Compound, System, Theory, Remark, Result
an O vacancy near the interface of SiO2 on the polar faces of Al0.25Ga0.75N, "5.8 Å into the amorphous SiO2 from interface 2, the N face, (000-1), of Al0.25Ga0.75N against SiO2, at a site bonded to 2 Si", r²SCAN, one site in one model; a metastable level in HSE06; a nearby site is lower; a lower state of another sort isn't counted; the same calculation in HSE06 missed its lab check, energy of the +1/0 transition level relative to the valence-band edge of Al0.25Ga0.75N 0.71 eV
gallium on the silicon site near the interface of Si3N4 on polar-face Al0.25Ga0.75N, "4.0 Å into a-Si3N4 from interface 1, where Si3N4 meets the metal-polar (0001) face of Al0.25Ga0.75N, site with 4 bonds to N", HSE06, one site in one model; a metastable level; the glass itself may hold the carrier; this method missed its lab check, "energy of the 0/-1 transition level relative to the valence-band edge of Al0.25Ga0.75N 0.99 eV; E_c − E(0/-1), Al0.25Ga0.75N 2.74 eV; 0/-1 CTL referenced to the VBM of amorphous Si3N4 0.41 eV; conduction band minimum of amorphous Si3N4 minus the (0/-1) charge transition level 4.03 eV"
an N vacancy near the interface of Al2O3 on Al0.25Ga0.75N(0001), "1.5 Å into the Al0.25Ga0.75N from interface 1, the Ga face, (0001), of Al0.25Ga0.75N against Al2O3", HISS, one site in one model; a metastable level in HSE06; the defect moves or rebonds away from this site; the same calculation in HSE06 missed its lab check, energy of the +2/+1 transition level relative to the valence-band edge of Al0.25Ga0.75N 2.05 eV